Calculated properties

Formula  Symmetry  Method  Calculated band gap [eV]
monoclinic Sr₂CaI₆  C2/m  rVV10  3.3